Simulation summary

HSE06 hybrid DFT predicts that Sr2PbMnO6 in P2_1/c has a theoretical energy band gap of 1.6 eV.